{"formula": "P63mc phase of AlN incorporating 1.3×10²¹ Ge atoms per cm³ in place of 2.78% of its Al atoms", "case": "periodic neutral impurities, r2SCAN lattice of the undoped host, spin-orbit coupling neglected", "xc": "LAK on r²SCAN geometries", "remark": "not checked against measurements", "calculated mean energy of the majority-spin Ge s level in the gap (above the valence band edge) [eV]": 3.96, "calculated bottom of the majority-spin Ge s level in the gap (above the valence band edge) [eV]": 3.79, "calculated top of the majority-spin Ge s level in the gap (above the valence band edge) [eV]": 4.03, "filling of the majority-spin Ge s level in the gap [%]": 100, "share on Ge of the majority-spin Ge s level in the gap [%]": 35}